Calculated properties

1. NbS$_{3}$SeW (Pm, No. 6), two-dimensional (2D) nanosheet, 1-layer: r2SCAN+rVV10 (remark: doubtful) work function 5.75 eV